DFT results

Ni2PdRuSi8 [P4/mmm]
functional: PET-OMat-S (machine-learned potential)
elastic constant C44: 38.70 GPa
Poisson's ratio (Hill average): 0.404
longitudinal speed of sound in a polycrystal: 5.968 km/s
transverse speed of sound in a polycrystal: 2.397 km/s
elastic Debye temperature: 332.1 K